Pb4 S3 Se2 Sn1 [I4/mmm]; r2SCAN+SOC (remark: doubtful: the gap is so narrow that the bands may be crossed or inverted); theoretical smallest direct gap: 0.023 eV